Formula & Case & Functional & Remark & Favored charge state with the Fermi energy at the 4H-SiC VBM [e] & q(E$_{F}$ = E$_{C}$), 4H-SiC [e] \\
\hline
interstitial C near the interface between nitrided SiO$_{2}$ and the (11$\bar{2}$0) face of 4H-SiC & 2.3 Å into the 4H-SiC from interface 2, bonded to 1 C + 1 N + 1 Si at charge +2, bonded to 4 Si at charge -1 & HSE & one site in one model; shallow levels aren't counted; the defect moves or rebonds away from this site; its depth differs with its charge & 1 & -1 \\